Calculated properties

At the r²SCAN level, the thorium(IV) nitride(01-15) surface in R-3m, No. 166 (N-terminated, with ThN beneath) shows an outer atoms move out from slab middle (N) of -0.06 Å.

According to r²SCAN, the Y5ScIn6(0 1 1) surface in Immm, No. 71 (Y-terminated, with In, Y and In beneath and, on the other side, In-terminated, with Y beneath) has a mean surface energy of 1.12 J/m² and a mean tensile surface stress averaged over directions of 0.7 N/m.

At the r2SCAN+rVV10 level, the (110) surface of GeSe2 in Ibam (ending in Se over Se and 2 Ge) shows an outer atoms move out from slab middle (Se) of 0.01 Å.

According to r2SCAN+rVV10, a neutral vacancy on the Se sublattice (V_Se) in orthorhombic germanium monoselenide (Se-rich) has a unrelaxed formation energy of 2.90 eV and a change of net moment of 0.0 μB.

At the HSE06 level, interstitial H complexed with a Sc dopant on a Ga site (H_i–Sc_Ga) in wurtzite gallium(III) nitride in P6_3mc, No. 186 (remark: shallow levels aren't counted) shows a highest stable charge of 1 e and a lowest stable charge of -1 e.

At the HSE06 level, the AgCd2InSe4(1 1 0) surface in I-42m, No. 121 (AgInSe2-terminated, with Cd2Se2 beneath, from the bulk band edges) shows an electron affinity of 4.84 eV.

At the r2SCAN+rVV10 level, the (101) surface of Ba2GeSb4S10 in P42/mbc (ending in S over half a plane of Ba, half a plane of S, half a plane of Ba, SbS, Sb and SbS) shows a surface energy of 0.47 J/m2.

According to HSE06, the (110) surface of Dy3GaS6 in Cmc21 (ending in S over Dy, from the bulk band edges) (remark: 4f levels left out) has an electron affinity of 3.27 eV.

At the r²SCAN level, the Cu8O7(1 1 0) surface in Cm, No. 8 (O-terminated, with 2 Cu and O beneath) shows a work function of 5.11 eV.

At the r2SCAN+rVV10 level, Ba2Ni2Rh in R-3m, No. 166 shows a formation energy of -0.10 eV/atom.

According to r2SCAN with HSE06 band edges, a F dopant on a S site (F_S) in ordered MgSe0.5S0.5 in P3m1, No. 156 (in the growth that favours it most) has a formation energy with Fermi level in mid gap of 0.78 eV.

According to r2SCAN with HSE06 band edges, a Cl dopant on an O site (Cl_O) in cerium(IV) silicate in I4_1/amd, No. 141 (remark: further charges may be stable) has a zero phonon line (hole capture at charge 0) of 2.51 eV, a relaxation energy (hole capture at charge 0) of 0.52 eV, a mean phonon energy (hole capture at charge 0) of 77 meV, a lower bound on the Huang Rhys factor (hole capture at charge 0) of 6.7, a classical barrier to nonradiative capture (hole capture at charge 0) of 1.92 eV and an emission peak if radiative (hole capture at charge 0) of 1.99 eV.

At the r²SCAN level, the SrAuIn(1 0 1) surface in Pnma, No. 62 (SrAu-terminated, with Sr beneath) shows an outer atoms move out from slab middle (Au) of -0.42 Å and an outer atoms move out from slab middle (Sr) of -0.08 Å.

According to r2SCAN with HSE06 band edges, a vacancy on the O sublattice (V_O) in monosodium phosphoramidate in P6_3, No. 173 (in equilibrium with the phases into which the crystal would decompose) (remark: further charges may be stable) has a formation energy with Fermi level at valence band top (charge +1) of -0.83 eV and a formation energy with Fermi level at valence band top (charge 0) of 1.49 eV.

According to r²SCAN, the Y2RhB10(0 4 1) surface in Pbam, No. 55 (terminated by 3 B, with 2 B beneath) has an outer atoms move out from slab middle (B) of -0.15 Å.

According to r²SCAN, the Mn2Co4GaSi(0001) surface in R-3m, No. 166 (Co-terminated, with Mn beneath) has a work function of 4.02 eV.

According to r2SCAN with HSE06 band edges, a Li dopant on a Zn site (Li_Zn) in ZnBeSi2N4 in I-4, No. 82 (remark: further charges may be stable) has an emission width at 300 K (electron capture at charge 0) of 0.64 eV.

According to r²SCAN, a configurationally random alloy of In0.65Y0.35TaO4 in P2/c, No. 13 has a mixing energy of 12.9 meV/atom, an interaction parameter of 0.340 eV per shared site, a density of 7.87 g/cm³ and a volume above Vegard's law of 1.3 %.

According to r2SCAN+rVV10 with HSE06 band edges, a N dopant on a Te site (N_Te) in AgZnGaTe3 in Cm, No. 8 (site 2a at 0.83 0 0.08, in the growth that favours it most) has a formation energy with Fermi level at valence band top (charge 0) of 2.70 eV and a formation energy with Fermi level at valence band top (charge -1) of 2.74 eV.

At the DD-RSH-CAM level, Cl on Te's site in ZnTe in F-43m shows a transition level above valence band (+1/-1) of 2.06 eV and a transition level below conduction band (+1/-1) of 0.74 eV.

At the HSE06 level, Br on Se's site in HgRh2Se4 in Fd-3m (remark: further charges may be stable) shows a transition level above valence band (+1/0) of 0.94 eV and a transition level below conduction band (+1/0) of 0.01 eV.

According to HSE06, the O3-sodium chromite(10-14) surface (O-terminated, with NaCr beneath, from the bulk band edges) has an electron affinity of 0.23 eV.

At the r²SCAN level, the (11-20) surface of Lu3AlO6 in R-3 (ending in half a plane of O over O and 2 Lu, from the bulk band edges) shows an electron affinity of 0.72 eV.

According to r²SCAN, the La12MgIn3(1 1 4) surface in P4/mmm, No. 123 (La12MgIn3-terminated, with La12MgIn3 beneath) has a tensile surface stress averaged over directions of 0.5 N/m.